{"formula": "α-alumina", "sg": "R-3c", "case": "Ca_{Al}–Cl_{O} pair, charge +2, spin 1, about C1 symmetry, nucleus: O with 4 Al at 1.88 to 2.11 Å and 1 O at 2.13 Å, 7.16 Å from the atom with the most spin", "xc": "HSE06", "spin-up minus spin-down p occupation in the atom's PAW sphere [electrons]": 0.405}